Simulation summary

PBEsol+DMFT predicts that F6MnTi (Fm-3m) (-1.5% biaxial strain in (111), no Poisson relaxation) has a maximum dynamically screened moment of a d shell in the paramagnetic state of 4.883 Bohr magnetons and a maximum equal-time d-shell moment of 4.894 Bohr magnetons.
PBEsol+DMFT predicts that NiPt (Amm2) (+0.5% uniaxial strain parallel to [001]) has a maximum dynamically screened moment of a d shell in the paramagnetic state of 0.455 Bohr magnetons, a maximum equal-time d-shell moment of 1.066 Bohr magnetons and a ratio of the quasiparticle effective mass to the band mass of 1.795.
PBEsol+DMFT gives Al6NbTi (Cmme) a maximum dynamically screened moment of a d shell in the paramagnetic state of 0.157 Bohr magnetons, a maximum equal-time d-shell moment of 1.720 Bohr magnetons and a ratio of the quasiparticle effective mass to the band mass of 1.123.
PBEsol+DMFT predicts that CoCuRuTa (Pmmm) has a maximum dynamically screened moment of a d shell in the paramagnetic state of 0.458 Bohr magnetons, a maximum equal-time d-shell moment of 1.470 Bohr magnetons and a ratio of the quasiparticle effective mass to the band mass of 1.554.
PBEsol+DMFT gives PtRh2Sc3 (P4/mmm) (-3% biaxial strain in (001), no Poisson relaxation) a maximum dynamically screened moment of a d shell in the paramagnetic state of 0.023 Bohr magnetons, a maximum equal-time d-shell moment of 1.175 Bohr magnetons and a ratio of the quasiparticle effective mass to the band mass of 1.027.
PBEsol+DMFT gives IrNi2Sc4Zn (R-3m) (-0.5% uniaxial strain parallel to [1-100]) a maximum dynamically screened moment of a d shell in the paramagnetic state of 0.090 Bohr magnetons, a maximum equal-time d-shell moment of 1.016 Bohr magnetons and a ratio of the quasiparticle effective mass to the band mass of 1.144.
PBEsol+DMFT gives FeTi4Zn (P4/mmm) a maximum dynamically screened moment of a d shell in the paramagnetic state of 0.149 Bohr magnetons, a maximum equal-time d-shell moment of 1.699 Bohr magnetons and a ratio of the quasiparticle effective mass to the band mass of 1.198.
PBEsol+DMFT predicts that TiBr2Cl (Amm2) (-0.5% biaxial strain in the (100) plane) has a maximum dynamically screened moment of a d shell in the paramagnetic state of 0.542 Bohr magnetons, a maximum equal-time d-shell moment of 1.439 Bohr magnetons and a ratio of the quasiparticle effective mass to the band mass of 1.663.